Calculated properties

crystal & system & method & remark & core-level Zn 2p3/2 binding-energy shift (relative to the substrate's own line) [eV] \\
\hline
hydroxyl-terminated wurtzite ZnO(0001) with bridging OH at a surface density of 5.6 nm⁻² & surface Zn atom (bonded to 4 O, and to F of the adsorbate; 1.2 Å below the adsorbate-free surface's top heavy atom) beside intact adsorbed BF3, θ = 0.92 nm⁻² & PBEsol ΔSCF on r²SCAN+rVV10 geometries & its lab check passed, but had no case like this; the slab has an unscreened polarization field; the slab's own field lowers the top's lines by roughly 0.2 eV against the substrate's; a bond of the surface opens & 0.39 \\